First-principles data

DFT-PBEsol run on Ir2FeCr (Pmmm) (remark: doubtful: it relaxed to a cell whose proportions differ from the given one's by over 8%) finished: E_f = -0.1 eV/atom
DFT (LDA) run on ZnCo3Mn5Nb3 (P3m1) (remark: doubtful: it includes the strain energy of another functional's geometry) finished: E_f = -0.2 eV/atom
MACE-MPA-0 (machine-learned potential) run on CdMg (P4/mmm) finished: E_f = -0.1 eV/atom [experiment: CdMg (B19, Pmma): formation enthalpy -16 kJ/mol]
DFT-HSE06 run on Pt4Ir3 (Imm2) (remark: doubtful: it includes the strain energy of another functional's geometry) finished: E_f = 0.1 eV/atom
r²SCAN+D3(BJ) run on AgH4WNS4 (I-4) finished: E_f = -0.5 eV/atom
rev-vdW-DF2 run on ZrMo4S10 (P-3m1) finished: E_f = -0.9 eV/atom
DFT-PBEsol run on SnZnSeTe (Cc) finished: E_f = -0.3 eV/atom
DFT-PBEsol run on TaAlSr2O6 (P4/mmm), initial space group P4/mmm, form 1 finished: E_f = -3.1 eV/atom
DFT-r2SCAN run on Rh5Ru5Cr2 (P4mm), P4mm-ordered, unlike-pair fraction 62% finished: E_f = 0.1 eV/atom
DFT-PBEsol run on LaGdNi4Ga2 (P-6m2) finished: E_f = -0.5 eV/atom
OFR2 run on ZrW2SeS5 (Cm) (remark: doubtful: it includes the strain energy of another functional's geometry) finished: E_f = -0.9 eV/atom
PET-MAD-S 1.6+D3(BJ) (machine-learned potential) run on Cu2CdSiTe3S (Pc) finished: E_f = -0.3 eV/atom
DFT-PBEsol run on GaAuClBr3 (P1) finished: E_f = -0.7 eV/atom
LAK run on WSiO4 (Pmm2), Pmm2 order with 40% unlike pairs (remark: doubtful: it includes the strain energy of another functional's geometry) finished: E_f = -2.3 eV/atom
r²SCAN+rVV10 run on PtSnTe4 (C2/m) finished: E_f = -0.3 eV/atom
PET-OMat-S (machine-learned potential) run on Hf2Ti6SiGe3 (C2) finished: E_f = -0.6 eV/atom
AM05 run on BaBF5 (Pmn21) (remark: doubtful: it includes the strain energy of another functional's geometry) finished: E_f = -3.3 eV/atom
PET-MAD-S 1.6 (machine-learned potential) run on In6Te2S (C2/m) finished: E_f = -0.3 eV/atom
PET-OMat-S (machine-learned potential) run on Zn2Co3Si (P-3m1) finished: E_f = -0.2 eV/atom
DFT (LDA) run on CaAlBr6 (Fm-3m) finished: E_f = -1.4 eV/atom
MACE-MPA-0 (machine-learned potential) run on Al6Mn2LuLa (Fm-3m) finished: E_f = -0.3 eV/atom
DFT (LDA) run on Rb3K3Cd6AsP5 (P31m) (remark: doubtful: it includes the strain energy of another functional's geometry) finished: E_f = -0.4 eV/atom
MS1 run on Ti5Mo4Ni (P4/mmm) (remark: doubtful: it includes the strain energy of another functional's geometry) finished: E_f = -0.1 eV/atom
RPA@r²SCAN run on YWN3 (Pmc21) (remark: doubtful: it includes the strain energy of another functional's geometry) finished: E_f = -1.0 eV/atom